DFT results

At the DFT-r2SCAN level, orthorhombic Sc5Sn2Ge2 in Cmce, No. 64 shows an interband ε2 at 3 eV of 13 and an interband ε2 at 5 eV of 10.
At the r2SCAN+rVV10 level, C15H14N4O6 in P-1 shows an E_above_hull of 439 meV atom⁻¹, an energy of cohesion of 4.85 eV per atom and a mass density of 1.61 g/cm^3.
At the DFT-r2SCAN level, NiIrGa in C2/m shows a C46 of -0.1 GPa.
At the DFT-r2SCAN level, Sr2Cu4Sn3Ge in P-4m2 shows a mean Sr Bader volume of 19.1 Å^3, a mean Cu Bader volume of 17.9 Å^3, a mean Sn Bader volume of 26.6 Å^3 and a mean Ge Bader volume of 23.1 Å^3.